Task: estimate the r²SCAN+rVV10 result for Sr₂Ag₂BiAs (P6̄m2).
Answer: reflectance (450 nm) 55 %, reflectance (550 nm) 50 %, reflectance (633 nm) 42 % and reflectance (650 nm) 41 %

Q: What does r²SCAN+rVV10 shifted to the HSE06 gap give for Ra₂AmS₆ (P4₂/nmc)?
A: The refractive index at long wavelengths is 2.93, the electronic permittivity is 8.56, the refractive index at 589 nm is 1.76, the birefringence at long wavelengths is 0.335, the birefringence at 589 nm is 0.848 and the onset of direct absorption at 1 per μm is 1.00 eV.

Task: estimate the DFT (r2SCAN) result for Hf₂MoB₂ (Immm).
Answer: formation energy -0.62 eV/atom

Task: estimate the DFT (r2SCAN) result for Cr₃NiSb₄ (P3̄m1).
Answer: states at the Fermi level per eV per atom of its element (Cr 3d) 0.26, states at the Fermi level per eV per atom of its element (Ni 3d) 0.23, states at the Fermi level per eV per atom of its element (Sb 5s) 0.031 and states at the Fermi level per eV per atom of its element (Sb 5p) 0.19

Q: What does DFT (r2SCAN) give for Mg2MoPd9 (P4/mmm)?
A: The states at the Fermi level per eV per atom of its element (Mo 4d) is 1.28 and the states at the Fermi level per eV per atom of its element (Pd 4d) is 0.56.

Task: estimate the r²SCAN+rVV10 result for C17H16N2O5 (Cc).
Answer: electrons per atom (filled shells, C 2p) 2.8, band centre from the valence band top (filled shells, C 2p) -5.44 eV, electrons per atom (filled shells, H 1s) 0.7, band centre from the valence band top (filled shells, H 1s) -6.12 eV, electrons per atom (filled shells, O 2p) 4.4 and band centre from the valence band top (filled shells, O 2p) -4.67 eV

Q: What does DFT (r2SCAN) give for RbKZnF4 (I4mm)?
A: The r2SCAN gap without the coupling is 5.13 eV.

Q: What does DFT (r2SCAN) give for Ag₃Zn₁₃ (Amm2)?
A: The absorption of a small sphere in water (400 to 700 nm) is 7.9 μm²/μm³ and the absorption of a small sphere in water (700 to 1350 nm) is 1.2 μm²/μm³.

Q: What does DFT (r2SCAN) give for Sr₂ErReO₆ (Fm3̄m)?
A: The mean Bader basin volume (Sr) is 17.4 Å³, the mean Bader basin volume (Er) is 11.7 Å³, the mean Bader basin volume (Re) is 9.9 Å³ and the mean Bader basin volume (O) is 13.8 Å³.

Q: What does r²SCAN+rVV10 give for zirconyl fluoride (ZrOF₂) (Pca2₁)?
A: The energy above hull is 52 meV/atom, the cohesive energy is 6.58 eV/atom and the density is 4.92 g/cm³.

Q: What does DFT (r2SCAN) give for the 119Sn Mössbauer spectrum of La₃Tl₂Sn₅ (Cmmm)?
A: The mean isomer shift against CaSnO3 or SnO2 is 2.32 mm/s.

Q: What does DFT (r2SCAN) give for MgGa4Sn (P-1)?
A: The resistivity times mean free path along worst axis is 21.5 ×10⁻¹⁶ Ω m².

Task: estimate the r²SCAN+rVV10 result for samarium oxybromide (SmOBr) (P4/nmm).
Answer: shear modulus 28.9 GPa, Young's modulus 69.8 GPa, Poisson ratio 0.21, density 6.66 g/cm³, hydrostatic bulk modulus 20.2 GPa and universal anisotropy index 6.4
Experiment gives it a density of 6.616 g/cm³.

Q: What does r²SCAN+U give for Ba₂Ti₂O₅ (Pmmm)?
A: The magnetic moment is 0.06 μB/atom.

Task: estimate the DFT (r2SCAN) result for YRuPd₂Ga₄ (R3̄m).
Answer: field gradient Vzz (Pd) -0.96 ×10²¹ V/m², field gradient's asymmetry (Pd) 0.00, quadrupole coupling size (Pd) 15.3 MHz and highest NQR line (Pd) 4.59 MHz

Q: What does hybrid DFT (HSE06) give for magnesium pyroborate (Mg₂B₂O₅) (P1̄)?
A: The calculated band gap is 7.17 eV.

Q: What does DFT (r2SCAN) give for Pb3ZrF10 (Cmcm)?
A: The electron mass (along c) is 0.93 m_e, the electron mass (along a) is 1.3 m_e and the electron mass (along b) is 3.7 m_e.

Q: What does DFT (r2SCAN) give for CrMnZn (Imm2)?
A: The electrons per atom (filled shells, Cr 3d) is 5.2, the band centre from the Fermi level (filled shells, Cr 3d) is -2.38 eV, the electrons per atom (filled shells, Mn 3d) is 5.6, the band centre from the Fermi level (filled shells, Mn 3d) is -3.33 eV, the electrons per atom (filled shells, Zn 3d) is 9.9 and the band centre from the Fermi level (filled shells, Zn 3d) is -7.63 eV.

Task: estimate the DFT (r2SCAN) result for Pd₄Au₃Sn₂ (C2/m) (remark: metallic, and in good metals electrons carry most of the heat).
Answer: bulk over shear modulus 4.49, longitudinal sound speed 3.76 km/s, transverse sound speed 1.56 km/s, mean sound speed 1.76 km/s, Debye temperature 204 K and minimum lattice thermal conductivity 0.58 W/(m K)

Q: What does r²SCAN with spin–orbit coupling give for Sc2CrTeO8 (Cmmm)?
A: The orbital moments (spins along a, Cr) is -0.052 μB and the orbital moments (spins along c, Cr) is -0.026 μB.

Q: What does DFT (r2SCAN) give for DyAuPb (F4̄3m)?
A: The electrons per atom (filled shells, Dy 5d) is 2.1, the band centre from the Fermi level (filled shells, Dy 5d) is -2.86 eV, the electrons per atom (filled shells, Au 5d) is 9.5, the band centre from the Fermi level (filled shells, Au 5d) is -5.54 eV, the electrons per atom (filled shells, Pb 6s) is 1.6 and the band centre from the Fermi level (filled shells, Pb 6s) is -9.16 eV.

Q: What does r²SCAN+U give for Mn₂P₄O₁₃ (C222₁)?
A: The field gradient Vzz (Mn) is -2.64 ×10²¹ V/m², the field gradient's asymmetry (Mn) is 0.30, the quadrupole coupling size (Mn) is 21.1 MHz and the highest NQR line (Mn) is 6.22 MHz.

Q: What does r²SCAN+U give for La4Mn3TiO12 (P-1)?
A: The shear modulus is 66.5 GPa, the Young's modulus is 174 GPa, the Poisson ratio is 0.31, the density is 6.36 g/cm³, the hydrostatic bulk modulus is 147 GPa and the universal anisotropy index is 0.58.

Q: What does DFT (r2SCAN) give for CoRuAlGe (F4̄3m)?
A: The volume is 12.5 Å³/atom.

Task: estimate the r²SCAN+U+rVV10 result for C₁₄H₂₈CoN₂O₁₂ (P1̄).
Answer: site moments (Co) 2.62 μB

Q: What does DFT (r2SCAN) give for ordered CoIn₀.₂Ga₀.₈ (P4/mmm)?
A: The field gradient Vzz (In) is -1.74 ×10²¹ V/m², the field gradient's asymmetry (In) is 0.05, the quadrupole coupling size (In) is 32.5 MHz and the highest NQR line (In) is 5.41 MHz.

Q: What does r²SCAN+U give for Mn₂ScO₅ (Pbam)?
A: The energy above hull is 8 meV/atom and the density is 4.78 g/cm³.

Task: estimate the DFT (r2SCAN) result for WRhP₂ (P6₃/mmc).
Answer: permittivity at 633 nm (ε1) 9.4 and permittivity at 633 nm (ε2) 17

Task: estimate the DFT (r2SCAN) result for ScFe₂Ga₂C (P4/mmm).
Answer: field gradient Vzz (Ga) -2.15 ×10²¹ V/m², field gradient's asymmetry (Ga) 0.03, quadrupole coupling size (Ga) 8.89 MHz, highest NQR line (Ga) 4.44 MHz, field gradient Vzz (C) 2.91 ×10²¹ V/m² and field gradient's asymmetry (C) 0.01

Task: estimate the DFT (r2SCAN) result for SrMgZn₃ (P4₂/mmc).
Answer: mean Bader basin volume (Sr) 20.2 Å³, mean Bader basin volume (Mg) 9.1 Å³ and mean Bader basin volume (Zn) 26.6 Å³

Task: estimate the r²SCAN+U result for CuTi₃V₂(PO₄)₆ (P1).
Answer: electron density of states mass 9.9 m_e, effective density of conduction states at 300 K 7.8e+20 per cm³, distance to the next conduction band of its spin 0.35 eV, distance to the conduction bottom of the other spin 0.49 eV, hole density of states mass 14 m_e and effective density of valence states at 300 K 1.3e+21 per cm³

Task: estimate the r²SCAN+U result for nickel molybdate (NiMoO₄) (Cmcm).
Answer: shear modulus 45.8 GPa, Young's modulus 114 GPa, Poisson ratio 0.25, density 4.77 g/cm³, hydrostatic bulk modulus 70.6 GPa and universal anisotropy index 0.40